Simulation summary

Task: estimate the LAK on r2SCAN geometries result for a Ga atom (bonded to 4 O at 1.80 to 1.92 Å) in amorphous GaZnO_x (Ga/Zn = 1/5) (quenched structure 3, no defects) (remark: such values missed their lab check; a learned potential made the glass).
Answer: quadrupole coupling C_Q of ⁷¹Ga 12.5 MHz

Q: What does DFT (r2SCAN) give for titanium diffusing by the vacancy mechanism in orthorhombic ZrSi₂ (Cmcm, no. 63) (substitutional on the Zr site, bound to V_Zr, lattice parameters c < a < b) (remark: not checked against measurements)?
A: The solute-vacancy binding energy (positive if they attract) is 0.15 eV.

Task: estimate the r2SCAN with a full core hole result for an O atom (neighbours Ga at 1.82 Å (which has 4 O), In at 2.06 Å (6 O), In at 2.06 Å (6 O)) in amorphous In-Ga oxide (In:Ga = 2:1) (defect-free, quenched sample 7, 1 eV broadening, energy scale calibrated to ZnO's measured peak) (remark: not checked against measurements; a learned potential made the glass).
Answer: peak cross-section of the O K-edge absorption (1st of 4 peaks) 0.70 Mb, peak cross-section of the O K-edge absorption (2nd of 4 peaks) 0.66 Mb, peak cross-section of the O K-edge absorption (3rd of 4 peaks) 0.77 Mb and peak cross-section of the O K-edge absorption (4th of 4 peaks) 0.44 Mb

Task: estimate the DFT (r2SCAN) result for an O atom (bonded to 1 In and 3 Zn; 3.19 Å from the defect) at an O vacancy holding one H (charge +1; as H on metal; the missing O was bonded to 3 In and 1 Zn; nearest metals Zn at 1.8 Å, In at 2.2 Å, In at 2.3 Å, In at 2.8 Å and In at 2.9 Å) in amorphous In-Zn oxide (In:Zn = 1:1) (remark: not checked against measurements; a learned potential made the glass; without the cell's charged background, about 0.2 eV higher per unit of positive charge; with the core hole its sign may differ).
Answer: initial-state O 1s binding-energy shift (relative to its element's mean in the defect-free film) 0.62 eV and initial-state O 1s binding-energy shift (relative to the same atom without the defect) -0.12 eV